Computed values

A C atom (in C4F6; bonded to 2 F and C, and to Si of the surface) of reacted hexafluorobutadiene (inserted into a surface Ge-Si bond) on Si0.5Ge0.5(100)-(2×1):H with one H per dimer atom (coverage 0.82 per nm²) was studied in r2SCAN ΔSCF on r2SCAN+rVV10 geometries (remark: not checked against measurements; one random arrangement of the alloy; other products may be lower), where its chemical shift ΔE_b of the carbon 1s binding energy relative to carbon bonded to 2 fluorine atoms and to carbon in C4F6 vapour equals -2.46 eV, its C 1s chemical shift in the initial-state approximation, referenced to carbon bonded to 2 F and one C in the free C4F6 molecule equals -0.64 eV and its core-hole screening contribution to the C 1s binding energy shift with respect to C bound to 2 F and another C in gaseous C4F6 equals -1.82 eV.